{"formula": "Sb4Se3S3", "sg": "P21/m, #11", "xc": "DFT-r2SCAN", "electronic part of the relative permittivity at the r²SCAN level": 12.35}
{"formula": "La3SbO7", "sg": "Cmcm, #63", "xc": "DFT-r2SCAN", "electronic part of the relative permittivity at the r²SCAN level": 4.17}
{"formula": "Zn3InGaO6", "sg": "R3m", "xc": "DFT-r2SCAN", "electronic part of the relative permittivity at the r²SCAN level": 4.12}
{"formula": "SrHf7O15", "sg": "P-1, #2", "xc": "DFT-r2SCAN", "electronic part of the relative permittivity at the r²SCAN level": 4.43}
{"formula": "ZnGeAsP", "sg": "I212121, #24", "xc": "DFT-r2SCAN", "electronic part of the relative permittivity at the r²SCAN level": 11.81}
{"formula": "K2UTeO7", "sg": "P21/c, #14", "xc": "DFT-r2SCAN", "electronic part of the relative permittivity at the r²SCAN level": 3.51}
{"formula": "hexagonal moly disilicide", "xc": "DFT-r2SCAN", "electronic part of the relative permittivity at the r²SCAN level": 25.53}
{"formula": "CdAlPSe", "sg": "R3m, #160", "xc": "DFT-r2SCAN", "electronic part of the relative permittivity at the r²SCAN level": 6.98}
{"formula": "ilmenite-type ZnTiO3", "sg": "R-3", "xc": "DFT-r2SCAN", "electronic part of the relative permittivity at the r²SCAN level": 5.32}
{"formula": "Y6TeO12", "sg": "R-3, #148", "xc": "DFT-r2SCAN", "electronic part of the relative permittivity at the r²SCAN level": 3.86}
{"formula": "RhSbTe", "sg": "P213, #198", "xc": "DFT-r2SCAN", "electronic part of the relative permittivity at the r²SCAN level": 22.98}
{"formula": "Bi3NbO7", "sg": "C2221, #20", "xc": "DFT-r2SCAN", "electronic part of the relative permittivity at the r²SCAN level": 6.34}
{"formula": "tetrafluorobenzoquinone (C6O2F4)", "sg": "P21/c, #14", "xc": "DFT-r2SCAN", "electronic part of the relative permittivity at the r²SCAN level": 2.93}
{"formula": "clinopyroxene-type lithium metavanadate", "xc": "DFT-r2SCAN", "electronic part of the relative permittivity at the r²SCAN level": 3.66}
{"formula": "Ag2ZrSe3", "sg": "C2/m, #12", "xc": "DFT-r2SCAN", "electronic part of the relative permittivity at the r²SCAN level": 9.13}
{"formula": "lanthanum sulfoiodide (LaSI)", "sg": "Pbca, #61", "xc": "DFT-r2SCAN", "electronic part of the relative permittivity at the r²SCAN level": 5.53}
{"formula": "monoclinic hafnium dioxide", "xc": "DFT-r2SCAN", "electronic part of the relative permittivity at the r²SCAN level": 4.54, "lab value": "HfO2 (phase not stated): electronic permittivity = 4 (from refractive index squared)"}
{"formula": "SrHfN2", "sg": "P4/nmm, #129", "xc": "DFT-r2SCAN", "electronic part of the relative permittivity at the r²SCAN level": 5.98}
{"formula": "Hf7TiO16", "sg": "P2, #3", "xc": "DFT-r2SCAN", "electronic part of the relative permittivity at the r²SCAN level": 4.63}
{"formula": "wurtzite beryllia", "sg": "P63mc, #186", "xc": "DFT-r2SCAN", "electronic part of the relative permittivity at the r²SCAN level": 2.95, "lab value": "electronic permittivity = 2.95 (square of refractive index)"}
{"formula": "layered hexagonal MgMoN2", "xc": "DFT-r2SCAN", "electronic part of the relative permittivity at the r²SCAN level": 11.17}
{"formula": "Sr8Bi5I", "sg": "I-4", "xc": "DFT-r2SCAN", "electronic part of the relative permittivity at the r²SCAN level": 9.27}
{"formula": "monoclinic dilithium carbonate", "xc": "DFT-r2SCAN", "electronic part of the relative permittivity at the r²SCAN level": 2.33}
{"formula": "InSeS", "sg": "P21/c", "xc": "DFT-r2SCAN", "electronic part of the relative permittivity at the r²SCAN level": 7.59}